First-principles data

clean (0001) surface of ruthenium, band of the W-C stretch of C bonded to O and W (2 modes per cell) at the reacting site before the step W(CO)5* → W(CO)4* + CO* (earlier: W(CO)6 dissociates at its bond to CO), 1.0 nm² cell by DFT (PBEsol) => mean bond length ⟨r⟩ of the stretching bonds 2.043 angstrom
hydroxylated α-cristobalite SiO2(101) (single silanols, 4.9 OH/nm²), band of the N-N stretch of NH2 bonded to N (one mode per cell) at the reacting site after the step O-MoCl4* + N2H4 → O-MoCl3(NHNH2)* + HCl (earlier: MoCl5 binds at O-H and loses Cl as HCl), 1.6 nm² cell by DFT (PBEsol) (remark: the product may have lower forms) => mean bond length ⟨r⟩ of the stretching bonds 1.335 angstrom
amorphous InGaZnO4 with a surface OH density of 6.9 nm⁻², band of the O-H stretch of weakly hydrogen-bonded OH bonded to two Zn (the lower in wavenumber of 2 such; one mode per cell) at the reacting site before the step O-MoO2Cl* + H2O → O-MoO2(OH)* + HCl (earlier: MoO2Cl2 binds at O-H and loses Cl as HCl), 1.2 nm² cell by rev-vdW-DF2 (remark: one small patch, and a learned potential made the glass) => mean bond length ⟨r⟩ of the stretching bonds 0.993 angstrom
Si(001)-(2×1) surface terminated with hydrogen except at the reaction site, band of the C-Si stretch of SiH3 bonded to C (mixed with the symmetric Si-C stretch of C bonded to four Si; one mode per cell) at the reacting site after the step Si2H6(g) → SiH3* + SiH3* (at the two atoms of one dimer (bare Si and bare C)), 2.4 nm² cell by DFT (PBEsol) (remark: the product may have lower forms) => mean bond length ⟨r⟩ of the stretching bonds 1.884 angstrom
clean (110) surface of molybdenum, band of the symmetric C-H stretch of CH3 bonded to In (one mode per cell) at the reacting site after the step InMe3 → InMe2* + Me*, 1.1 nm² cell by rev-vdW-DF2 (remark: the product may have lower forms) => mean bond length ⟨r⟩ of the stretching bonds 1.099 angstrom
β-Si3N4(0001) with surface densities of 6.0 nm⁻² for NH2 and 6.0 nm⁻² for NH, band of the antisymmetric Si-N stretch of NH bonded to two Si (one mode per cell) at the reacting site after the step N-H* + Hf(NMe2)4 → N-Hf(NMe2)3* + HNMe2, 1.5 nm² cell by rev-vdW-DF2 (remark: the product may have lower forms) => mean bond length ⟨r⟩ of the stretching bonds 1.716 angstrom
hydroxylated α-Al2O3(0001), with 15.3 bridging OH per nm², band of the symmetric C-H stretch of CH3 bonded to C (one mode per cell) at the reacting site after the step O-SiMe3* + ZnEt2 → O-ZnEt* + SiMe3Et (earlier: SiMe3(NMe2) binds at O-H and loses NMe2 as HNMe2), 1.4 nm² cell by r2SCAN+rVV10 (remark: the product may have lower forms) => mean bond length ⟨r⟩ of the stretching bonds 1.097 angstrom, Cartesian force constant of the bonded pair projected onto the bond axis 28.6 eV/Å²
OH-covered monoclinic HfO2(-111) (2.3 terminal OH nm⁻², 2.3 bridging OH nm⁻²), band of the O-H stretch of weakly hydrogen-bonded OH bonded to Al and Hf (one mode per cell) at the reacting site after the step O-H* + AlEt3 → O-AlEt2* + C2H6, 1.3 nm² cell by r2SCAN+rVV10 (remark: the product may have lower forms) => mean bond length ⟨r⟩ of the stretching bonds 0.967 angstrom, Cartesian force constant of the bonded pair projected onto the bond axis 46.7 eV/Å², hydrogen-bonding distance r(H···C) 2.56 angstrom